Computed values

With SOGGA, we obtain for Ni at the Au position in tetragonal LaAuO (P4/nmm, #129) (1 in 16) (remark: doubtful: it includes the strain energy of another functional's geometry) a substitutional energy of 1.61 eV.